Simulation summary

Cs2PbSnI6 (P4/m); DFT-PBEsol; volume 46 Å³/atom